DFT results

r2SCAN-D4/SMD//B3LYP-D4 gives the aqueous reaction of H$_{3}$PO$_{4}$ with SiF$_{3}$–NHSiH$_{3}$ (a molecular model of silicon nitride) to cleave the Si–N linkage (6 added explicit waters, c(etchant) = 1 mol/L, along the associative path) (remark: this method missed its lab check) a Gibbs energy of the third intermediate relative to the separated reactants (adduct, 25 °C) of -32.4 kJ/mol, a Gibbs energy of the fourth transition state relative to the separated reactants (H transfer, 25 °C) of -26.1 kJ/mol, a Gibbs energy of the fourth intermediate relative to the separated reactants (adduct, 25 °C) of -34.0 kJ/mol, a Gibbs energy of the fifth transition state relative to the separated reactants (Si-N breaks, 25 °C) of 6.0 kJ/mol and a Gibbs energy of the product complex relative to the separated reactants (25 °C) of -46.6 kJ/mol. PBE0-D3(BJ)/SMD//B3LYP-D4 gives the aqueous cleavage of the Si-N bond of Si(NH2)2(OH)-N(SiH3)2 (a cluster model of silicon nitride) by H2PO4⁻ (3 further explicit waters, etchant at 1 mol/L, associative path) (remark: this method missed its lab check) a Gibbs energy of the third intermediate relative to the separated reactants (adduct, 25 °C) of 8.2 kJ/mol, a Gibbs energy of the fourth transition state relative to the separated reactants (Si-N breaks, 25 °C) of 11.4 kJ/mol and a Gibbs energy of the product complex relative to the separated reactants (25 °C) of -22.4 kJ/mol. ωB97M-V/C-PCM//B3LYP-D4 gives Hf-O bond scission by aqueous HF$_{2}$⁻ in Hf(OSiH$_{3}$)$_{2}$(OH)-OSiH$_{3}$ (a model cluster for Hf silicate) (plus 3 explicit H2O, etchant conc. 1 M, route beginning with attachment of the incoming group to the metal) (remark: this method missed its lab check; includes the metal's uptake of water; the metal may hold too few waters; forms with a further bridge, which can be much lower, were left out) a Gibbs energy of the third intermediate relative to the separated reactants (with the bond whole and a new group other than water on the metal, 25 °C) of -116.0 kJ/mol, a Gibbs energy of the fourth transition state relative to the separated reactants (Hf-O breaks, 25 °C) of -64.2 kJ/mol and a Gibbs energy of the product complex relative to the separated reactants (25 °C) of -120.1 kJ/mol. PBE0-D3(BJ)/SMD//B3LYP-D4 predicts that OH⁻ attack on the Si–N bond of Si(SiH$_{3}$)$_{2}$(NH$_{2}$)–NHSiH$_{3}$ (SiRN cluster model) in water (3 added explicit waters, c(etchant) = 1 mol/L, along the associative path) (remark: this method missed its lab check) has a Gibbs energy of the third intermediate relative to the separated reactants (adduct, 25 °C) of 22.4 kJ/mol, a Gibbs energy of the fourth intermediate relative to the separated reactants (adduct, 25 °C) of 45.0 kJ/mol, a Gibbs energy of the fifth transition state relative to the separated reactants (2 Si-N bonds break and H transfer, 25 °C) of 49.2 kJ/mol and a Gibbs energy of the product complex relative to the separated reactants (25 °C) of -27.3 kJ/mol. PBE0-D3(BJ)/SMD//B3LYP-D4 gives the aqueous reaction of HF with SiF$_{3}$–NHSiH$_{3}$ (a molecular model of silicon nitride) to cleave the Si–N linkage (4 added explicit waters, c(etchant) = 1 mol/L, along the associative path) (remark: this method missed its lab check) a Gibbs energy of the third intermediate relative to the separated reactants (adduct, 25 °C) of -44.3 kJ/mol, a Gibbs energy of the fourth transition state relative to the separated reactants (Si-N breaks and H transfer, 25 °C) of -3.5 kJ/mol and a Gibbs energy of the product complex relative to the separated reactants (25 °C) of -53.5 kJ/mol.